Within B3LYP-D4/C-PCM, the second transition state in the aqueous oxidation of the Ge-Si bond of GeH-Si at a corner of a ten-atom cage cut from silicon and capped with H, as on a (111) face, with Si elsewhere (a cluster model of SiGe) by H2O2 (3 further explicit waters, etchant at 1 mol/L, multistep oxidation; at this point: Ge-O forms, Ge-Si breaks, O-O breaks and 2 H transfers) is found to have a Ge-Si distance (bond to the leaving group) of 2.615 Å, a magnitude of the imaginary frequency of 343 cm-1, a Ge-O distance (forming bond) of 2.668 Å and an angle between the forming bond and the bond to the leaving group of 39 degrees.

the second transition state for hydrolysis of the Ge–Si bond in the SiGe cluster model GeH2(SiH3)-SiH3 in water (3 further explicit waters, in pure water, direct path with no adduct; at this point: 2 H transfers) was studied in B3LYP-D4/C-PCM, where its Ge-Si distance (bond to the leaving group) equals 4.139 Å and its magnitude of the imaginary frequency equals 1047 cm-1.

the intermediate in the aqueous oxidation of the Ge-Si bond of Ge(OSiH3)2(SiH3)-SiH3 (a cluster model of SiGe under its native oxide) by H2O2 (3 further explicit waters, etchant at 1 mol/L, multistep oxidation; at this point: with the bond broken and nothing in its place) was studied in B3LYP-D4/C-PCM, where its Ge-Si distance (bond to the leaving group) equals 5.553 Å.

Within B3LYP-D4/C-PCM, the intermediate in the aqueous oxidation of the Ge-Si bond of Ge(SiH3)2(OH)-SiH3 (a cluster model of SiGe) by peracetic acid (3 further explicit waters, etchant at 1 mol/L, multistep oxidation; at this point: with the bond whole) is found to have a Ge-Si distance (bond to the leaving group) of 2.415 Å.

the second intermediate in the aqueous oxidation of the Ge-Si bond of Ge(OH)3-SiH3 (a cluster model of SiGe) by peracetic acid (3 further explicit waters, etchant at 1 mol/L, multistep oxidation; at this point: with the bond whole) was studied in B3LYP-D4/C-PCM, where its Ge-Si distance (bond to the leaving group) equals 2.457 Å.

the third transition state in the aqueous cleavage of the Ge-Si bond of Ge(OH)3-SiH3 (a cluster model of SiGe) by F⁻ (3 further explicit waters, etchant at 1 mol/L, associative path; at this point: H transfer) was studied in B3LYP-D4/C-PCM, where its Ge-Si distance (bond to the leaving group) equals 4.137 Å and its magnitude of the imaginary frequency equals 633 cm-1.

Within B3LYP-D4/C-PCM, the transition state in the aqueous cleavage of the Ge-Si bond of GeH2(SiH3)-SiH3 (a cluster model of SiGe) by water (helped by H3PO4) (3 further explicit waters, etchant at 1 mol/L, direct path with no adduct; at this point: Ge-O forms, Ge-Si breaks and H transfer) is found to have a Ge-Si distance (bond to the leaving group) of 3.142 Å, a magnitude of the imaginary frequency of 1196 cm-1, a Ge-O distance (forming bond) of 2.036 Å and an angle between the forming bond and the bond to the leaving group of 174 degrees.

Within B3LYP-D4/C-PCM, Ge(SiH3)2F-SiH3(aq) (bond at the dash intact, prior to any attack) is found to have a Ge-Si distance (bond to the leaving group) of 2.404 Å.

Within B3LYP-D4/C-PCM, the first intermediate in the aqueous oxidation of the Ge-Si bond of Ge(GeH3)2(OH)-SiH3 (a cluster model of SiGe) by HO2⁻ (3 further explicit waters, etchant at 1 mol/L, multistep oxidation; at this point: with the bond whole) is found to have a Ge-Si distance (bond to the leaving group) of 2.412 Å.

the second transition state in the aqueous cleavage of the Ge-Si bond of GeH2(SiH3)-SiH3 (a cluster model of SiGe) by water (helped by F⁻) (3 further explicit waters, etchant at 1 mol/L, direct path with no adduct; at this point: 2 H transfers) was studied in B3LYP-D4/C-PCM, where its Ge-Si distance (bond to the leaving group) equals 4.171 Å and its magnitude of the imaginary frequency equals 903 cm-1.

the second transition state in the aqueous oxidation of the Ge-Si bond of Ge(SiH3)(OH)2-SiH3 (a cluster model of SiGe) by HO2⁻ (3 further explicit waters, etchant at 1 mol/L, multistep oxidation; at this point: Si-O forms and Ge-O breaks) was studied in B3LYP-D4/C-PCM, where its Ge-Si distance (bond to the leaving group) equals 2.388 Å and its magnitude of the imaginary frequency equals 56 cm-1.

Within B3LYP-D4/C-PCM, the first intermediate in the aqueous cleavage of the Ge-Si bond of GeH(GeH3)(SiH3)-SiH3 (a cluster model of SiGe) by F⁻ (3 further explicit waters, etchant at 1 mol/L, direct path with no adduct; at this point: with the bond broken and a new group on the center) is found to have a Ge-Si distance (bond to the leaving group) of 3.515 Å, a Ge-F distance (new bond) of 1.883 Å and an angle between the new bond and the bond to the leaving group of 162 degrees.